Simulation summary

Yb2FeP2 (Cmc2_1, #36) by r2SCAN => enthalpy of formation -1.11 eV/atom